Computed values

Ba2HfZrF12 (#21), +1.5% biaxial strain parallel to (100) / r2SCAN / V/N: 15.2 A^3/atom
TlGaSTe (#156), +3% biaxial strain parallel to (0001) / vdW-DF3-opt1 / V/N: 29.5 A^3/atom